First-principles data

Calculations on 6H-Ba₃O₉Ru₂Sm with r2SCAN meta-GGA (remark: 4f levels left out; 4f moments left out) yield a calculated a_V (lowest direct gap) of 2.46 eV, a slope of ln(magnetic moment) vs. ln(volume) of 0.15 and a B of 127 GPa. Calculations on C₆CdCs₂FeN₆ (Fm3̄m, No. 225) with r2SCAN meta-GGA yield a calculated a_V (lowest direct gap) of -6.35 eV and a B of 54.2 GPa.